| formula | space group | system | method | remark | result |
|---|---|---|---|---|---|
| BiSb₃Te₆ | Cm | two-dimensional (2D) nanosheet, 1 ML | PBE+D3(BJ) | - | electron affinity 3.93 eV |
| AlN | - | (001) film, about 8 Å thick | r²SCAN | - | lattice constant a 2.852 Å; mean distance to the nearest neighbour 2.006 Å; height between the outermost atoms 6.142 Å |
| AgTaS₃ | Cmcm | neutral Cu interstitial, periodic cell with 30 atoms | r²SCAN | doubtful | density of states within about 0.4 eV of the Fermi level 0.120 states/eV per atom |
| ordered Cr₂S₁.₅Se₁.₅ | R3 | neutral Cr vacancy defect (site 2 of 4), periodic cell with 30 atoms | PBEsol | doubtful: the moment doesn't fit the electron count, so bands are partly filled on this k-mesh | net spin moment of the cell 1.177 μB; largest spin moment on one atom 2.581 μB |
| alpha-Sr₃P₂O₈ | - | neutral P vacancy defect, 52-atom simulation cell, with respect to the elemental phases | SevenNet-0 (machine-learned potential) | - | defect formation energy 12.62 eV |
| AlB2 | - | (11-20) film, about 8 Å thick | LDA | - | density of states within about 0.2 eV of the Fermi level 0.176 states/eV per atom |
| IrNiGe₂ (100) surface | Pmn2₁ | film thickness 7.3 Å | PBE | - | work function 4.65 eV |
| Cd2SSe | R3m | neutral Se vacancy (site 1 of 2), 32-atom cell | r²SCAN | - | calculated widest gap near the Fermi level 1.384 eV; calculated gap between filled and empty levels 1.384 eV |
| MoSn2S6 | C2/m | sheet, 2 layers | r2SCAN+rVV10 | - | density of states within about 0.2 eV of the Fermi level 0.214 states/eV per atom; largest spin moment on one atom 0.000 μB |
| AlGa₅P₆ | Cm | - | PBE | - | lattice constant a 6.742 Å; lattice constant b 11.68 Å; lattice constant c 6.742 Å; density 3.726 g/cm³; mean distance to the nearest neighbour 2.382 Å; β of the conventional cell 109.5 ° |
| As₂Se₃ | C2/m | two-dimensional (2D) nanosheet, 2 ML | r2SCAN+rVV10 | - | ionization potential 5.32 eV |
| Sc2YN3 | P-3m1 | (10-10) surface, 11.3 Å film | PBEsol | - | density of states within about 0.2 eV of the Fermi level 0.299 states/eV per atom |
| HfTi₂N₃ (101̄0) surface | P3̄m1 | film thickness 8.0 Å | PET-OMAD-S (machine-learned potential) | - | surface energy 2.94 J/m² |
| TaNbN | P31m | C dopant on a N site (site 2 of 2), sublattice concentration 1/9 | PBEsol | - | density of states within about 0.4 eV of the Fermi level 0.363 states/eV per atom |
| Nb₅Te₄ | I4/m | - | PBE | doubtful: it includes the strain energy of another functional's geometry | energy of formation -0.32 eV per atom |
| Au₂AgSn (112̄0) surface | P6̄m2 | film thickness 8.3 Å | PBE | - | density of states within about 0.2 eV of the Fermi level 0.318 states/eV per atom |